DFT results

According to HSE06, a near-interface Si dangling bond with three O neighbours in SiO₂/Si(001) (model 4) (3.8 Å into the amorphous SiO2 from interface 1) (remark: one site in one model; one charge is only metastable; this method missed its lab check) has a thermodynamic transition level ε(+1/0) relative to the Si valence band maximum of 1.26 eV, a (+1/0) charge transition level below the CBM of Si of -0.13 eV, a (+1/0) charge transition level above the VBM of amorphous SiO₂ of 4.74 eV, a depth of the (+1/0) defect level below the conduction band edge of amorphous SiO₂ of 2.73 eV, a thermodynamic transition level ε(0/-1) relative to the Si valence band maximum of 2.09 eV and a (0/-1) charge transition level below the CBM of Si of -0.96 eV.